First-principles data

hexagonal Mg2NiSi in No. 194 | LDA | near-Fermi-level density of states (DOS, window half-width ≈ 0.2 eV): 0.332 states/eV per atom
SbNO in I212121 | HSEsol | V/N: 20 Å³/atom
trigonal MgZn2As2 in No. 164, at the lattice parameters of MgZn2P2 | PBEsol | lowest optical phonon frequency at Γ (imaginary shown as negative): 86.44 1/cm
monoclinic Ba2BiTaO6 | LDA | V/N: 15 Å³/atom
Zr2TiAu in P4/mmm, on the lattice of Zr2TiCu | LDA | near-Fermi-level density of states (DOS, window half-width ≈ 0.2 eV): 0.709 states/eV per atom
rhombohedral InAlO3 in No. 148 | r2SCAN | electron effective mass: 0.30 mₑ
tetragonal Ba3Fe2S6 in No. 139 | r2SCAN (remark: not the ground state; without LO-TO splitting) | top zone-centre optical mode: 369 1/cm
rhombohedral ordered Hg0.25Zn0.75Se0.5Te0.5 in No. 160, +2% [1-100] uniaxial strain, lateral dimensions fixed | PBEsol (remark: without LO-TO splitting) | top zone-centre optical mode: 215 1/cm
cubic Mg2NiAg in No. 225 | WC+SOC | near-Fermi-level density of states (DOS, window half-width ≈ 0.2 eV): 0.436 states/eV per atom | mean carrier speed at the Fermi energy: 7.842 10⁵ m/s
rhombohedral VInO2 in No. 166 | PBEsol | near-Fermi-level density of states (DOS, window half-width ≈ 0.2 eV): 0.800 states/eV per atom | mean carrier speed at the Fermi energy: 2.096 10⁵ m/s | spin polarisation near the Fermi level: 81.73 % | highest spin moment of any atom: 1.337 μ_B
WC-type NbN in P-6m2, +3.6% shear strain between [11-20] and [0001] | r2SCAN | near-Fermi-level density of states (DOS, window half-width ≈ 0.2 eV): 0.093 states/eV per atom | E(ε) − E(0): 9.925 meV per atom | shear stress σ_s: 8.115 GPa
triclinic CdGaAlSSe3 in No. 1 | HSE12 | calculated band-gap energy: 3.3 eV